Calculated properties

IrSnTe4 [P2/m]
functional: r²SCAN+rVV10
density of states within about 0.2 eV of the Fermi energy: 0.345 states/eV per atom
Hill-averaged shear modulus G_H: 27.73 GPa
aggregate Young's modulus Y (VRH): 70.69 GPa
Poisson's ratio ν_H in the Hill approximation: 0.275
v_L (polycrystal): 3.273 km s⁻¹
S-wave velocity of the polycrystalline material: 1.824 km s⁻¹